DFT results

NbZn2Co [P4/mmm]
functional: r²SCAN
lowest zone-center optical phonon frequency (negative if imaginary): 108.7 cm-1

Bi₂FeZr₃Hf₃ [P-62m]
functional: SevenNet-l3i5 (machine-learned potential)
lowest zone-center optical phonon frequency (negative if imaginary): 42.48 cm-1

CaSr3Pd [I4mm]
functional: PET-MAD-S 1.6 (machine-learned potential)
lowest zone-center optical phonon frequency (negative if imaginary): 51.92 cm-1

CuPtCo₅ [I4mm]
functional: EAM (force field)
lowest zone-center optical phonon frequency (negative if imaginary): 68.74 cm-1

C₆H₁₆Al₂Cl₄N₂ [P-1], at 0.5 GPa
functional: PET-OMAD-S+D3(BJ) (machine-learned potential)
lowest zone-center optical phonon frequency (negative if imaginary): 63.22 cm-1

Nb3V2W3 [Immm]
functional: PET-MAD-S 1.6 (machine-learned potential)
lowest zone-center optical phonon frequency (negative if imaginary): 76.47 cm-1

PdSrCl₆ [R-3]
functional: SevenNet-l3i5 (machine-learned potential)
lowest zone-center optical phonon frequency (negative if imaginary): 59.92 cm-1

AgVS2 [R3m]
functional: PET-OMat-S (machine-learned potential)
lowest zone-center optical phonon frequency (negative if imaginary): -44.17 cm-1

Bi₂O₂ClBr, isolated sheet, strained -2% along both in-plane axes
functional: SevenNet-l3i5+D3(BJ) (machine-learned potential)
lowest zone-center optical phonon frequency (negative if imaginary): 71.34 cm-1

NiMnGe₄ [P4/mmm]
functional: PET-OMat-S (machine-learned potential)
lowest zone-center optical phonon frequency (negative if imaginary): 45.92 cm-1

Zn₆Ba₅ [P-6m2]
functional: HSE
lowest zone-center optical phonon frequency (negative if imaginary): 40.55 cm-1

NiCoMnV [Pmmm]
functional: SevenNet-0 (machine-learned potential)
remark: doubtful: it relaxed to a cell whose proportions differ from the given one's by over 8%
lowest zone-center optical phonon frequency (negative if imaginary): 20.13 cm-1

InYAl2N4 [P3m1], +3% biaxial strain in the (0001) plane
functional: GGA-PBEsol
lowest zone-center optical phonon frequency (negative if imaginary): 64.92 cm-1
mean clamped-ion dielectric constant: 6.462
zero-frequency electronic refractive index (directional average): 2.542

LiSb₃O₄Cl₂ [Amm2]
functional: GGA-PBEsol
lowest zone-center optical phonon frequency (negative if imaginary): 84.28 cm-1
mean clamped-ion dielectric constant: 5.817
zero-frequency electronic refractive index (directional average): 2.412

Ni₃Sr₂Sb₄ [P-4m2]
functional: GGA-PBEsol
lowest zone-center optical phonon frequency (negative if imaginary): -42.49 cm-1

Ga2B3N5 [Cm]
functional: PET-MAD-S 1.6 (machine-learned potential)
lowest zone-center optical phonon frequency (negative if imaginary): 162.2 cm-1